Simulation summary

The reaction Hf* + F* + H(Me2amd)(g) → Hf(Me2amd)* + HF(g) (Me2amd = N,N'-dimethylacetamidinate) at a top Hf atom (originally bonded to 5 F and 1 O) on a-HfO2 with an areal fluorine density of 6.7×10¹⁴ cm⁻² (1.19 nm² cell) was studied in rev-vdW-DF2//r2SCAN+rVV10 (remark: not checked against measurements; one patch of a glass that a learned potential made; the surface is metastable, as it has a lower form), where its reaction energy of the ligand's uptake equals 0.05 eV.

The reaction Al(HCOO)2* + F* + HCOOH(g) → Al(HCOO)3* + HF(g) at a top Al atom (originally bonded to 3 O and 3 F) on fluorinated α-Al2O3(0001), with 15.3 F per nm² (1.37 nm² cell) was studied in rev-vdW-DF2//r2SCAN+rVV10 (remark: not checked against measurements), where its reaction energy of the ligand's uptake equals 0.15 eV.